Simulation summary

elementary step Ru(C6H6)(chd)(ads) → Ru(cyclo[CCHCHCHCHCH])(chd)(ads) + H(ads) on CO-precovered Ru(10-15) (5.9 CO per nm²), 1.69 nm² cell, chd: 1,3-cyclohexadiene / rev-vdW-DF2 (remark: this method missed its lab check on clean surfaces' barriers; an adsorbate's ring lies on the surface, and has nearly left its metal) / activation energy from the adsorbed reactant: 0.55 eV
reaction NiCp2* → Ni(cyclo[CCHCHCHCH])(Cp)* + H* on Ni/Si-terminated NiSi(111) precovered with 3.9 I per nm², slab cell with a surface area of 1.54 nm² / rev-vdW-DF2 / stretched C-H bond length in the TS geometry (bond breaking): 1.54 angstrom / modulus of the imaginary harmonic frequency of the transition structure on a rigid slab: 787 cm-1 / net Bader charge on the adsorbate in the activated complex: -0.58 e / ZPE(TS) − ZPE(reactant state): -0.19 eV
gaseous Sc(NEtMe)2(OH), name: bis(ethylmethylamido)(hydroxo)scandium / binary-encounter-Bethe (BEB) theory on G0W0 levels//ωB97X-D3(BJ) (remark: not checked against measurements) / Maxwellian-averaged ionization rate coefficient at an electron temperature of 2 eV: 1.2e-15 m³/s / Maxwellian-averaged ionization rate coefficient at an electron temperature of 3 eV: 7.7e-15 m³/s / Maxwellian-averaged ionization rate coefficient at an electron temperature of 5 eV: 4.4e-14 m³/s / Maxwellian-averaged ionization rate coefficient at an electron temperature of 10 eV: 2.2e-13 m³/s
polar orthorhombic (Pca21) Hf0.5Zr0.5O2 with Ba on 3.12% of the cation sites and compensating vacancies on 1.56% of the O sites, uniform switching through the tetragonal structure, (001) film, ε_biax = -1%, one quasirandom Zr16Hf15BaO63 cell / HSE06 on r²SCAN+rVV10 geometries / calculated VBM–CBM gap (at the transition state): 5.44 eV
Be and Ti co-doped wurtzite AlN (4.17% and 4.17% of cation sites, respectively), fully relaxed, one Al44Be2Ti2N48 SQS, uniform switching through the layered hexagonal (P6_3/mmc) structure / r²SCAN+rVV10 / V‡ per cation site: 19.50 Å³ / c/a ratio at the saddle point: 1.296 / calculated VBM–CBM gap (at the transition state): 2.09 eV
hydroxylated monoclinic ZrO2(001) surface bearing 7.5 bridging OH/nm², after 3.7 OH/nm² were substituted by F, reaction OH(surface) + HF(g) → F(surface) + H2O(g), 1.07 nm² slab cell / rev-vdW-DF2//r²SCAN+rVV10 (remark: not checked against measurements) / ΔEr averaged over coverage from 0 to this value: -0.44 eV / mean differential reaction energy over the coverage step from 1.9 per nm² to this coverage: -0.43 eV
amorphous Ga-Zn oxide (Ga:Zn = 1:1), Zn atom (bonded to 4 O; 3.66 Å from the defect) at an O vacancy holding two H (charge +2; as one H on metal and a hydroxyl; the missing O was bonded to 1 Ga and 2 Zn; nearest metals Ga at 1.7 Å, Zn at 2.1 Å, Zn at 2.1 Å, Zn at 2.9 Å and Zn at 3.8 Å) / r²SCAN (remark: such values missed their lab check; a learned potential made the glass) / QCC C_Q for Zn-67: 23.3 MHz / ηQ: 0.87
hexagonal NbN (niobium mononitride) in P-6m2, Na diffusion by exchange with a vacancy, substitutional on the Nb site, paired with V_Nb / RPBE on r²SCAN geometries (remark: not checked against measurements; a structure wasn't relaxed in its final electronic state; activation energies built on it missed their lab check) / Em in the (001) plane: 2.63 eV / upper limit on the migration energy for diffusion in all three dimensions: 3.57 eV / energy of the highest solute–vacancy exchange transition state above the lowest-energy solute–vacancy pair: 0.64 eV
alpha-gallium(III) nitride, Li dopant on a Ga site adjacent to a Mn dopant on a Ga site, charge 0, spin 1, about Cs symmetry, nucleus: Ga with 4 N at 1.93 to 2.02 Å, 3.19 Å from the atom with the most spin / PBEsol on HSE06 geometries (remark: the isotropic part lacks core polarization) / Fermi contact term for ⁶⁹Ga: 24.1 MHz / b(⁶⁹Ga) (axial hf term, A∥ = a + 2b): 1.60 MHz
silicon (100) surface (2×1) whose dimers each carry one hydrogen atom and one OH group, with all the groups on the same side of the row, C atom (in a molecule with no bond to the surface; bonded to 2 H, O and C) of intact adsorbed SiMe3(OEt), surface coverage 0.85 nm⁻² / HSE06 ΔSCF on r²SCAN+rVV10 geometries (remark: not checked against measurements; the surface is metastable, as it has a lower form) / core-level C 1s binding-energy shift (relative to C bonded to 2 H, O and C in gaseous SiMe3(OEt)): -0.23 eV
amorphous In-Ga-Zn oxide (In:Ga:Zn = 1:3:6), O atom (bonded to 1 In, 1 Ga and 1 Zn at 1.85 to 2.01 Å), defect-free, quenched sample 7 / r²SCAN (remark: such values missed their lab check; a learned potential made the glass) / ¹⁷O C_Q: 5.07 MHz / ηQ: 0.65
amorphous oxide with a metal composition of In:Ga:Zn = 4:2:3, In atom (neighbours O at 2.11, 2.13, 2.19 and 2.23 Å; nearest metal Ga at 3.12 Å; 2.22 Å from the defect) with the most spin in its sphere at an O vacancy with one H 3.1 Å away (charge 0; as H on metal; the missing O was bonded to 1 In, 1 Ga and 2 Zn; the metals nearest to the vacant site are Zn at 1.9 Å, In at 2.2 Å, In at 2.4 Å, Ga at 2.7 Å and Ga at 3.4 Å) / LAK on r²SCAN geometries (remark: a learned potential made the glass; it may ionize in a larger cell; this form is never the stable one in HSE06) / Ns↑ − Ns↓ in the atom's PAW sphere: 0.111 electrons / spin-up minus spin-down p occupancy of the atom's PAW sphere: 0.064 electrons / d-orbital spin population in the atom's PAW sphere: 0.003 electrons
rutile TiO2 with 3 B for Ti and 1 interstitial B in 12 formula units, lowest arrangement found, stress-free, space group P1, the ideal rutile cell's axes a ≤ b / PBEsol (remark: not checked against measurements; the rutile cell is partly reconstructed; the rutile cell can't hold a distortion that may lower it) / lattice parameter along the a axis: 4.581 angstrom / lattice constant b: 4.731 angstrom / unit-cell edge length c: 2.847 angstrom / formula-unit volume: 30.85 Å³ / largest departure of a unit-cell angle from 90°: 0.7 °
acidic In–P hydrolysis (cluster: In(OH)2(H2O)-PH2, model for: InP, etchant: aq. H3O⁺), explicit solvation by 6 extra waters, 1 molar etchant, hydrolytic mechanism / LC-ωPBE-D3(BJ)/SMD//B3LYP-D4 (remark: this method missed its lab check; the change with temperature is unreliable; the metal has fewer neighbors than in many solids, so may react far more easily than its film; the metal may hold too few waters; ωB97M-V's barriers on metals are below measured ones) / common logarithm of the transition-state theory (TST) rate per bond per second in 1 molar etchant at 80 °C: 3.1 / common logarithm of the transition-state theory (TST) rate per bond per second in 1 molar etchant at 160 °C: 4.8
diffusion of the pair of substitutional Cl and a vacancy on Ti sites in bulk C54 TiSi2 / RPBE (remark: not checked against measurements; the defect's lowest form includes an antisite, and might come apart; a path might leave an antisite behind) / activation energy for migration: 3.44 eV
cubic yttria in Ia-3, Zn dopant on an Y site, charge -2, spin 1/2, on the Y site with 6 O at a mean 2.28 Å, about C1 symmetry, nucleus: Y with 6 O at 2.25 to 2.36 Å, 3.15 Å from the atom with the most spin / HSE06 (remark: this charge is never the stable one) / net unpaired spin inside the atomic Voronoi polyhedron: 0.075 electrons / Ns↑ − Ns↓ in the atom's PAW sphere: 0.004 electrons / site-projected net spin of p character (PAW sphere): 0.015 electrons / d-orbital spin population in the atom's PAW sphere: 0.039 electrons / f component of the site's PAW-sphere spin magnetisation: 0.004 electrons
bare Cu(111) slab, C atom (bonded to 3 H and C; one of 6 alike) of intact adsorbed Mo(NtBu)2(NMe2)2, surface coverage 0.67 nm⁻² / r²SCAN on r²SCAN+rVV10 geometries / Bader charge on C in the ground state: 0.00 e / full span of initial-state C 1s XPS shifts within the set of like atoms (highest − lowest): 0.47 eV
Mo_i in amorphous Al3O3N, defect charge +4, energetically preferred site of each cell, arithmetic mean over cells / r²SCAN (remark: a learned potential made the glass) / Bader partial charge of molybdenum: 1.97 e / total magnetisation: 2 Bohr magnetons
ferroelectric orthorhombic Hf0.5Zr0.5O2 (space group Pca21) with 1.56% of the anion sites occupied by S, stress-free, Hf16Zr16O63S SQS supercell, one configuration / PBEsol (remark: not checked against measurements) / cell parameter a: 5.258 angstrom / b: 5.053 angstrom / cell parameter c: 5.062 angstrom
pristine In0.5Ga0.5As (110) facet, Si atom (in Cl5Si2; bonded to 3 Cl and Si) of reacted Si2Cl6 (split into Cl5Si2 (on As) and Cl (on Ga)), surface coverage 0.69 nm⁻² / r²SCAN ΔSCF on r²SCAN+rVV10 geometries (remark: its lab check passed, but had no case like this; the alloy is an ordered stand-in; other products may be lower) / Si 2p3/2 binding energy (referenced to the vacuum level of the adsorbate-free surface, calibrated to one measured line): 107.83 eV
amorphous In-Zn oxide (In:Zn = 1:3), O atom (bonded to 4 Zn; 2.95 Å from the defect) at an O vacancy holding one H (charge -1; as H on metal; the missing O was bonded to 2 In and 2 Zn; nearest metals Zn at 1.9 Å, In at 1.9 Å, Zn at 2.1 Å, In at 2.4 Å and Zn at 2.7 Å) / r²SCAN (remark: such values missed their lab check; a learned potential made the glass; it may ionize in a larger cell; metals trap two of the electrons, and in HSE06 such forms are almost never as stable as charge +1) / ¹⁷O C_Q: 2.63 MHz / ηQ: 0.64
GaAlAs2 (P-4m2) with Se on 6.25% of the As sites (1.4×10²¹ cm⁻³), ordered alloy, periodic array of neutral dopants, at the undoped r2SCAN lattice, no spin-orbit coupling / HSE06 on r²SCAN geometries (remark: not checked against measurements) / number of conduction-band electrons per donor: 1 / calculated forbidden energy gap of the dopant-free host: 1.824 eV
monoclinic hafnia in P2_1/c, Lu dopant on a Hf site adjacent to a Ta dopant on a Hf site, ground-state configuration in each charge state / DD-r²SCAN (remark: not checked against measurements) / relaxation volume in charge state -1 with the Fermi level at the valence band maximum: 4.6 Å³ / relaxation volume for q = -1, EF at the CBM: 3.3 Å³
the aqueous cleavage of the Si-O bond of Si(C(CH3)3)(CH3)2-OSiH3 (a cluster model of a silylated oxide or low-k film) by F⁻, 3 further explicit waters, etchant at 1 mol/L, an alternative to the lowest path found, direct path with no adduct / PBE0-D3(BJ)/SMD//B3LYP-D4 (remark: this method missed its lab check) / free energy of activation ΔG_act (25 °C, max. rise from reactants or any prior minimum): 119.6 kJ/mol
the reaction SiCl2N(C(CH3)(NCH3))(CH3)* → SiClN(C(CH3)(NCH3))(CH3)* + Cl* on Co/Si-terminated CoSi2(110) / harmonic transition-state theory on RPBE//rev-vdW-DF2 / log10 k_fwd (s⁻¹) at 200 °C: 11.6 / log10 k_fwd (s⁻¹) at 300 °C: 11.8 / log10 k_fwd (s⁻¹) at 400 °C: 12.0 / log10 of the backward rate constant in site⁻¹ s⁻¹ at 300 °C and unit coverages: 9.7
α-cristobalite SiO2(101) with a single-silanol density of 4.9 nm⁻², band of the Hf-S stretch of SH bonded to Hf (mixed with the torsion of SH bonded to Hf; one mode per cell) at the reacting site after the step O-HfI3* + H2S → O-HfI2(SH)* + HI (earlier: HfI4 binds at O-H and loses I as HI), 1.6 nm² per periodic cell / PBEsol (remark: not checked against measurements; the product may have lower forms; less sure, as it couples to atoms that were held; rough, from few k-points) / absolute IR intensity A per cell (E ∥ surface, both directions summed): 34 km/mol
a-HfO2/a-InGaZn4O7 stack, O atom (bonded to 1 O at 1.44 Å and 2 Hf at 2.23 to 2.25 Å; 2.8 Å from the defect's centre; 1.2 Å into the amorphous HfO2 from the interface) at In on Hf's site (charge +1; 0.6 Å into the amorphous HfO2 from the interface) in a stack / r²SCAN ΔSCF on HSE06 geometries (remark: atoms' shifts narrowly missed their lab check; one small model of the interface; includes a wider rearrangement of the stack) / O 1s core-electron binding energy shift (ΔCEBE), zeroed at the interior average of the amorphous HfO2 film without the defect: 2.17 eV
alpha-aluminum oxide, La dopant on an Al site adjacent to a Zr dopant on an Al site, charge -1, spin 1, about C1 symmetry, nucleus: Zr with 6 O at 2.08 to 2.24 Å, part of the defect and with the most spin / HSE06 (remark: not checked against measurements) / CQ(⁹¹Zr): -37.8 MHz / quadrupolar asymmetry parameter ηQ: 0.83
F/Ir(100) with 10.2 F atoms nm⁻² adsorbed on the originally clean surface, reaction HF(g) → F(surface) + 1/2 H2(g), 1.18 nm² slab cell / r²SCAN+rVV10 (remark: this method missed its lab check) / ΔEr averaged over coverage from 0 to this value: -0.04 eV
bare molybdenum (110) substrate, band of the C-H stretch of CH3 bonded to Ga and Mo (the lower in wavenumber of 2 such; one mode per cell) at the reacting site after the step GaMe3 → GaMe2* + Me*, 1.1 nm² per periodic cell / r²SCAN+rVV10 (remark: the product may have lower forms) / mean bond length ⟨r⟩ of the stretching bonds: 1.107 angstrom / Cartesian spring constant between the bonded atoms along the internuclear axis: 25.5 eV/Å²
LaSi2 in I41/amd, antisite disorder, long-range order parameter 0.74, where 1 is ordered and 0 random / LDA on PBEsol geometries (remark: from only two cells; the lattice partly rebuilt itself on relaxing; a cell changed shape, which a film might not allow; not fully relaxed) / g(EF), electronic density of states per atom at the Fermi level: 0.52 states/(eV atom) / per-atom energy increase over the pristine crystal: 0.182 eV per atom
amorphous oxide with a metal composition of In:Ga:Zn = 3:1:1, O atom (bonded to 2 In and 2 Ga at 1.85 to 2.28 Å), no defects, quench #5 / r²SCAN (remark: such values missed their lab check; a learned potential made the glass) / ¹⁷O C_Q: 2.31 MHz / ηQ: 0.67